Computed values

r²SCAN+rVV10 run on lone Pb adatom on TiN(111) with a complete NH adlayer where the next N atoms would sit (remark: an idealized termination) finished: d(ad–N), shortest, most stable site = 2.27 Å, adatom height at the lowest-energy site, relative to the outermost atom of the clean surface = 0.63 Å, Bader charge at the preferred adsorption site = 1.05 e, abs(μ_spin) on the adatom (Hirshfeld, lowest site) = 0.00 Bohr magnetons
r²SCAN+rVV10 run on isolated Hf adatom on clean β-Si3N4(0001) (remark: a lower site may have been missed; the adatom is metastable, as it's lower once it enters or rearranges the surface; the surface is metastable, as it has a lower form) finished: d(ad–N), shortest, most stable site = 2.01 Å, adatom height at the lowest-energy site, relative to the outermost atom of the clean surface = 0.54 Å, Bader charge at the preferred adsorption site = 2.09 e, abs(μ_spin) on the adatom (Hirshfeld, lowest site) = 0.00 Bohr magnetons